First-principles data

amorphous Si₃N₄ surface with 4.3 NH₂ nm⁻² and 4.3 NH nm⁻², reaction N-H* + MoCl5 → N-MoCl4* + HCl at a full inhibitor layer of benzenethiol (bound by PhSH + NH2* → C6H5S* + NH3; 3.4 per nm²), less one molecule per cell,, 1.16 nm² surface unit cell, gas-phase pressure of 10 Pa
functional: transition-state theory on optB88-vdW//r²SCAN+rVV10
remark: not checked against measurements; from a constrained structure, not a true saddle; its edge-sharing tetrahedra may be unusually reactive; one patch of a glass that a learned potential made; the slab has a lower form; with estimated vibrations
lg(r_net / s⁻¹) per site, competing pathways excluded, T = 250 °C: 4.1
lg(r_net / s⁻¹) per site, competing pathways excluded, T = 400 °C: 3.9
lg(r_net / s⁻¹) per site, competing pathways excluded, T = 550 °C: 3.2

(110)-cut slab of B1-MgO (Fm-3m) with 3 cationic layers and vacuum on both sides, adsorbate-free
functional: one-shot HSE06 on r²SCAN+rVV10 orbitals and geometries
remark: not checked against measurements; the k-mesh can miss a band edge
electron affinity measured from the bulk EC to the mean of the two surface vacuum levels: -0.90 eV

BN (F-43m), vacancy of B next to a vacancy of N, charge -1, spin 1/2, about Cs symmetry, nucleus: N with 3 B at 1.47 to 1.49 Å, 2.74 Å from the atom with the most spin, mean of 2 alike
functional: HSE06
¹⁴N A-tensor eigenvalue of smallest magnitude: 7.40 MHz
¹⁴N HFC principal value Aii (second largest in magnitude): 7.47 MHz
A(¹⁴N) principal value (largest in magnitude): 23.3 MHz
core spin-polarisation contribution to the ¹⁴N Fermi contact term: -4.96 MHz

a-In–Ga–Zn–O with cation ratio In:Ga:Zn = 2:1:3, Zn atom (bonded to 4 O at 2.01 to 2.02 Å), sample 1, generated by quenching, no defect introduced
functional: r²SCAN with semicore states
remark: such values missed their lab check; a learned potential made the glass
⁶⁷Zn quadrupole coupling constant (C_Q): -17.1 MHz

the gas-phase reaction S(OEt)2 → SH(OEt) + MeCHO
functional: CCSD(T)//PBE0-D3(BJ)
remark: not checked against measurements
heat of reaction at 298 K (ΔH, negative if exothermic): 15.0 kJ mol⁻¹

a-In–Ga–Zn–O with cation ratio In:Ga:Zn = 4:1:1, Zn atom (bonded to 5 O; 2.70 Å from the defect) at an O vacancy (charge +2; the missing O was bonded to 3 In and 1 Zn; nearest metals In at 2.3 Å, In at 2.4 Å, In at 2.4 Å, Zn at 2.7 Å and Ga at 3.6 Å)
functional: LAK on r²SCAN geometries
remark: such values missed their lab check; a learned potential made the glass; includes a lasting rearrangement of the glass
⁶⁷Zn quadrupole coupling constant (C_Q): -26.8 MHz

interstitial hydrogen in amorphous indium gallium oxide (In:Ga = 1:1), realization no. 5 of the 180-atom cell
functional: HSE06 (relaxed in HSE06) + transition-state theory with r²SCAN prefactors
remark: a learned potential made the glass; the activation energy is too high, to judge by measurements
log10 diffusion coefficient (cm²/s) of the defect with charge +1 at T = 100 °C: -19.0
log10 diffusion coefficient (cm²/s) of the defect with charge +1 at T = 200 °C: -15.1
log10 diffusion coefficient (cm²/s) of the defect with charge +1 at T = 300 °C: -12.5
log10 diffusion coefficient (cm²/s) of the defect with charge +1 at T = 400 °C: -10.7

PtBaP (P2₁3), r2SCAN-relaxed structure
functional: HSE06 + Boltzmann transport with a constant relaxation time
remark: the same calculation in r2SCAN missed its lab check on Hall coefficients for a constant mean free path; the mean Hall coefficient's sign depends on the scattering that is assumed
ordinary RH (295 K, B → 0): -6.03 ×10⁻¹⁰ m³/C

dissociation of adsorbed CH₃N(CH)CH₃ into adsorbed CH₃N(C)CH₃ and H on W(110)
functional: RPBE//rev-vdW-DF2
remark: not checked against measurements
energy of reaction with all species adsorbed separately: -0.64 eV

the sublimation 1/3 Sn3(Me)6S3(s) → SnC2H6S(g), molecular crystal, space group P43212, 4 formula units per primitive cell
functional: r²SCAN+rVV10//rev-vdW-DF2
remark: the same calculation in rev-vdW-DF2 missed its lab check on differences between like compounds
static-lattice sublimation energy: 224.3 kJ mol⁻¹
sublimation enthalpy at 298 K, estimated as the static lattice energy magnitude minus 2RT: 219.4 kJ mol⁻¹

O at a subsurface interstitial site of Cu(111), 3 O* per cell, areal density 5.9 nm⁻², weakest-binding one moved to its minimum-energy site 2.15–4.3 Å under the surface, other O* staying adsorbed
functional: rev-vdW-DF2
remark: metastable, as a structure with another adatom moved lies lower
height of the oxygen atom over the uppermost atoms of the pristine surface: -3.01 Å
distance between O and the closest Cu atom: 1.94 Å
shortest distance from this oxygen atom to another oxygen atom of the layer: 4.50 Å
Bader charge on O: -1.08 e

amorphous form of Ga₂O₃, O atom (bonded to 3 Ga; 1.51 Å from the defect) at an O vacancy (charge +2; the missing O was bonded to 3 Ga; nearest metals Ga at 1.9 Å, Ga at 2.0 Å, Ga at 2.1 Å, Ga at 2.7 Å and Ga at 2.9 Å)
functional: r2SCAN
remark: such values missed their lab check; a learned potential made the glass
¹⁷O quadrupolar coupling constant C_Q: 5.35 MHz
η (EFG): 0.42